Computed values

- Mg5Pt6Al in Immm, Ni-on-Pt substitution (NiPt) (13-fold site), 1 out of 12: r²SCAN substitutional energy 1.43 eV
- Cu2CdSnTe4 in I-42m, Hg substituting for Cd, 1 in 4: HSE06 (remark: doubtful: it includes the strain energy of another functional's geometry) substitutional energy 0.59 eV
- Y2RhNi3Ga4 in C222, Hg-on-Ga substitution (HgGa) (site 1 of 3), 1 out of 12: HSE06 (remark: doubtful: it includes the strain energy of another functional's geometry) substitutional energy 1.19 eV
- Sb2SSe2 in R3m, As-on-S substitution (AsS), 1 out of 7: SevenNet-l3i5 (machine-learned potential) (remark: doubtful: it includes the strain energy of another functional's geometry) substitutional energy 0.43 eV
- Sb3AsS6 in P2_1/m, P-on-S substitution (PS) (site 3 of 6), 1 out of 24: HSE06+D3(BJ) (remark: doubtful: it includes the strain energy of another functional's geometry) substitutional energy 1.72 eV
- HfZrMoN3 in P6_3mc, C-on-N substitution (CN) (next to 3 Hf and 3 Mo), 1 out of 24: SOGGA (remark: doubtful: it includes the strain energy of another functional's geometry) substitutional energy 0.90 eV
- hexagonal perovskite Ba5Nb4O15, Cd-on-Nb substitution (CdNb) (3-fold site), 1 out of 4: SevenNet-l3i5 (machine-learned potential) substitutional energy 10.25 eV
- T′-lanthanum copper oxide in I4/mmm, K-on-La substitution (KLa), 1 out of 10: HSE06 (remark: doubtful: it includes the strain energy of another functional's geometry) substitutional energy 10.03 eV